Q: What does rev-vdW-DF2 give for an atomically thin sheet of MgO8Sn7 (Amm2, orthorhombic) (thickness 1 layer) (remark: doubtful)?
A: The CBM depth below vacuum is 2.66 eV.

Q: What does DFT (LDA) give for a (11-20)-oriented surface of CaCdHP (P63mc, hexagonal) (d_slab = 10.5 Å)?
A: The CBM depth below vacuum is 3.26 eV.

Q: What does DFT-HSE06 give for a (100)-oriented surface of AuCsH3 (I4/mmm, tetragonal) (d_slab = 6.2 Å)?
A: The CBM depth below vacuum is 1.52 eV.

Q: What does DFT-PBEsol give for the (110) surface of half-Heusler VRuSb (F-43m) (10.6 Å film)?
A: The CBM depth below vacuum is 4.35 eV.

Q: What does MGGAC give for a (100)-oriented surface of Al4InN5 (I-4, tetragonal) (d_slab = 10.6 Å)?
A: The CBM depth below vacuum is 4.74 eV.

Q: What does DFT-r2SCAN give for a (010)-oriented surface of Ag2GeHgSeTe3 (Cm, monoclinic) (d_slab = 13.3 Å)?
A: The CBM depth below vacuum is 4.78 eV.

Task: estimate the DFT-r2SCAN result for the (100) surface of Zn2Cr3O8 (C2/m) (9.5 Å film).
Answer: CBM depth below vacuum 5.43 eV

Q: What does r2SCAN+rVV10 give for a (001)-oriented surface of AgBO2 (silver metaborate) (C2/c, monoclinic) (d_slab = 7.6 Å)?
A: The CBM depth below vacuum is 4.07 eV.

Task: estimate the DFT (LDA) result for a (100)-oriented surface of InPS2Se2 (C2, monoclinic) (d_slab = 5.9 Å).
Answer: CBM depth below vacuum 4.63 eV

Task: estimate the DFT-HSE06 result for a (100)-oriented surface of AgAlS2 (silver aluminum sulfide) (Pna21, orthorhombic) (d_slab = 6.6 Å).
Answer: CBM depth below vacuum 3.05 eV

Q: What does HSE03 give for a (110)-oriented surface of AsAuSr (I41md, tetragonal) (d_slab = 4.6 Å)?
A: The CBM depth below vacuum is 3.34 eV.

Task: estimate the GAM result for an atomically thin sheet of In8S2Se3Te3.
Answer: CBM depth below vacuum 4.12 eV